Calculated properties

Calculations on one impact of a neutral 5 eV Cl atom on dimerized Si(100) (2×1) with a single F chemisorbed on every dimer atom (incident along the normal, on a line that passes 1.31 Å from Si 2.5 Å below the top and 0.63 Å from Si 3.9 Å below the top, slab at 0 K) with r²SCAN+rVV10 on r²SCAN geometries (remark: not checked against measurements; one trajectory, not a mean) yield an irreversible energy change: relaxed slab with the Cl and all ejecta at rest, over the untouched slab and the free projectile of -1.96 eV. Calculations on one impact of a neutral 25 eV Ar atom on single layer of WS2 (incident along the normal, aimed at a point 0.1 Å from the highest atom, which is S, on a line that passes 0.10 Å from S at the top and 1.73 Å from W 1.6 Å below the top, slab at 0 K) with RPBE on r²SCAN geometries (remark: not checked against measurements; one trajectory, not a mean) yield a lasting change in total energy on going from the undisturbed target and free incident particle to the relaxed target plus any departed particles at rest of 5.53 eV. Calculations on one impact of a neutral 25 eV Ar atom on single layer of WSe2 (incident along the normal, aimed at a point 0.1 Å from the highest atom, which is Se, on a line that passes 0.10 Å from Se at the top and 1.81 Å from W 1.7 Å below the top, slab at 0 K) with r²SCAN+rVV10 on r²SCAN geometries (remark: not checked against measurements; one trajectory, not a mean) yield a lasting change in total energy on going from the undisturbed target and free incident particle to the relaxed target plus any departed particles at rest of 5.59 eV. Calculations on one impact of a neutral 50 eV Ar atom on β-phase Si3N4(0001) functionalized with 6.0 OH nm⁻² and 6.0 NH nm⁻² (incident along the normal, aimed at a point 0.1 Å from the highest Si atom, on a line that passes 0.96 Å from O 1.2 Å above the top and 1.84 Å from H 1.1 Å above the top, slab at 0 K) with r²SCAN (remark: not checked against measurements; one trajectory, not a mean) yield a lasting change in total energy on going from the undisturbed target and free incident particle to the relaxed target plus any departed particles at rest of 4.17 eV. Calculations on one impact of a neutral 25 eV Ar atom on initially bare monoclinic HfO2(-111), after adding 10.7 HCl per nm² (incident along the normal, on a line that passes 1.65 Å from Cl 1.4 Å below the top and 0.67 Å from H 4.0 Å below the top, slab at 0 K) with r²SCAN (remark: not checked against measurements; a longer run might end differently; one trajectory, not a mean) yield a lasting change in total energy on going from the undisturbed target and free incident particle to the relaxed target plus any departed particles at rest of 2.62 eV. With r²SCAN+rVV10 on r²SCAN geometries, we obtain for one impact of a neutral 50 eV Ar atom on Mo(110)(2×1)-O at half-monolayer coverage, threefold-hollow sites (incident along the normal, aimed at a point 0.1 Å from the highest atom, which is O, on a line that passes 0.10 Å from O 1.1 Å above the top and 1.65 Å from Mo at the top, slab at 0 K) (remark: not checked against measurements; one trajectory, not a mean) a lasting change in total energy on going from the undisturbed target and free incident particle to the relaxed target plus any departed particles at rest of 4.06 eV. Calculations on one impact of a neutral 35 eV Ar atom on clean (0001) surface of ruthenium (incident along the normal, aimed at a point 0.1 Å from the highest Ru atom, on a line that passes 0.10 Å from Ru at the top and 1.48 Å from Ru 2.0 Å below the top, slab at 0 K) with PBEsol on r²SCAN geometries (remark: not checked against measurements; not converged with the k-mesh; one trajectory, not a mean) yield a lasting change in total energy on going from the undisturbed target and free incident particle to the relaxed target plus any departed particles at rest of 3.12 eV. Calculations on one impact of a neutral 25 eV Ar atom on F-covered W(110) (14.2 F nm⁻², added to the bare surface) (incident along the normal, aimed at a point 0.1 Å from the highest W atom, on a line that passes 1.27 Å from F 1.6 Å above the top and 1.48 Å from F 1.6 Å above the top, slab at 0 K) with RPBE on r²SCAN geometries (remark: not checked against measurements; one trajectory, not a mean) yield a lasting change in total energy on going from the undisturbed target and free incident particle to the relaxed target plus any departed particles at rest of 8.45 eV. With RPBE on r²SCAN geometries, we obtain for one impact of a neutral 25 eV Ar atom on α-cristobalite SiO2(101), 2.4 nm⁻² OSiMe3 + 2.4 nm⁻² OH (incident along the normal, aimed at a point 0.1 Å from the highest Si atom, on a line that passes 0.87 Å from H 2.2 Å above the top and 1.28 Å from C 1.2 Å above the top, slab at 0 K) (remark: not checked against measurements; a longer run might end differently; one trajectory, not a mean) a lasting change in total energy on going from the undisturbed target and free incident particle to the relaxed target plus any departed particles at rest of 3.53 eV.